Calculated properties

monoclinic La2YScSe6 (space group #14)
functional: r²SCAN+rVV10
ΔE_f: -2.23 eV/atom

FeCoAl2 (space group Pmma)
functional: r²SCAN
ΔE_f: -0.35 eV/atom

hexagonal EuSnSi3O9 (space group #188)
functional: r²SCAN
ΔE_f: -2.85 eV/atom

monoclinic AgIrTe4 (space group #10)
functional: r²SCAN+rVV10
ΔE_f: -0.18 eV/atom

tetragonal Mn (elemental manganese) (space group #139)
functional: r²SCAN
ΔE_f: 0.00 eV/atom
experimental value: Mn (β, P4332): formation enthalpy 2 kJ/mol (298 K)

orthorhombic MnAu5Zn6 (space group #71)
functional: r²SCAN
ΔE_f: -0.21 eV/atom

monoclinic CuSO4 (cupric sulfate) (space group #11)
functional: r²SCAN+U+rVV10
ΔE_f: -1.21 eV/atom
experimental value: CuSO4 (chalcocyanite, Pnma): formation enthalpy -771.4 kJ/mol, or -1.333 eV/atom (298.15 K)

orthorhombic WPd4Cu (space group #47)
functional: r²SCAN
ΔE_f: -0.06 eV/atom